DFT results

## Ca₂YRuO₆ in P2₁/c
r²SCAN results
bulk modulus: 153 GPa